Calculated properties

## near-interfacial O_i defect in an a-HfO2/a-InGaZn4O7 stack, 2.8 Å into the amorphous InGaZn4O7 from interface 1, bonded to 1 In + 1 O + 1 Zn at charge +1, bonded to 1 Ga + 3 Zn at charge -2
HSE06 results
remark: one site in one model; the defect moves or rebonds away from this site; its depth differs with its charge; this method missed its lab check
A_iso(17O) of the atom with the highest spin population, q = -1: -47.1 MHz

## gaseous Nb2Cl10 in the saturated vapor over solid Nb2Cl10, P21/c molecular crystal with 2 formula units in the primitive unit cell
r2SCAN+rVV10//rev-vdW-DF2 results
remark: the same calculation in rev-vdW-DF2 missed its lab check on differences between like compounds; melting and decomposition are ignored
mole fraction at the temperature giving a vapor pressure of 1 Torr: 7.2e-05

## slab model of the tetragonal HfO2 (100) surface (P42/nmc, free-standing, 4 cation layers), indices defined for lattice constants 3.6, 3.6, 5.2 Å, nothing adsorbed
r2SCAN on r2SCAN+rVV10 geometries results
remark: not checked against measurements
E(parent bulk) − E(monoclinic P21/c bulk): 147.5 meV per cation

## hydroxylated α-cristobalite SiO2(101) with 4.9 single silanols per nm², reaction O-Hf(C5H5)(NMe2)2* + iPrOH → O-Hf(C5H5)(NMe2)(OiPr)* + HNMe2 (co-reactant's ligand exchange; following O-H* + HfCp(NMe2)3 → O-Hf(C5H5)(NMe2)2* + HNMe2; the grafted Hf is bonded to one O of the surface), 1.63 nm² slab cell
r2SCAN+rVV10 results
Bader charge on the reacting Hf atom in the transition state: 2.48 e
Bader charge on the reacting N atom in the transition state: -1.24 e
Bader charge on the reacting O atom in the transition state: -1.23 e
Bader charge on the reacting H atom in the transition state: 0.58 e